PBEsol predicts that the (100) tetragonal CuRhTi<sub>6</sub> surface in I4/mmm, tetragonal (film thickness 10.6 Å) has an E<sub>vac</sub> − E<sub>F</sub> of 4.1 eV.
PBEsol gives the (010) surface of Co3Si in Cmcm (11.0 Å film) an E<sub>vac</sub> − E<sub>F</sub> of 4.9 eV.
PBEsol predicts that a slab model of the (100) surface of InNi<sub>2</sub>Sc<sub>2</sub> (~7 Å thick, indexed on the ordered crystal's axes, outermost Ni replaced by Fe) has an E<sub>vac</sub> − E<sub>F</sub> of 3.5 eV.
r2SCAN predicts that the (100) tetragonal PdV surface in P4/nmm, tetragonal (film thickness 4.6 Å) has an E<sub>vac</sub> − E<sub>F</sub> of 4.2 eV.
MVS gives the (110) tetragonal Pd<sub>4</sub>Pt<sub>4</sub>Mg surface in I4/mmm, tetragonal (film thickness 11.8 Å) an E<sub>vac</sub> − E<sub>F</sub> of 5.2 eV.
MS0 predicts that neutral V<sub>Sb</sub> (site 5 of 6) in a sheet of Sb<sub>6</sub>S<sub>4</sub>Te<sub>5</sub> (cell size N<sub>atoms</sub> = 30) (remark: doubtful) has an E<sub>vac</sub> − E<sub>F</sub> of 5.2 eV.
rev-vdW-DF2 gives the (100) orthorhombic Ag<sub>3</sub>W<sub>5</sub> surface in Immm, orthorhombic (film thickness 5.0 Å) (remark: doubtful: the cell's symmetry or starting geometry may have kept it from a lower structure) an E<sub>vac</sub> − E<sub>F</sub> of 4.3 eV.
PBEsol gives a (001) film of TaV5W6 (about 13 Å thick ({110} on the underlying cubic axes), with Hf for the outermost V) an E<sub>vac</sub> − E<sub>F</sub> of 4.8 eV.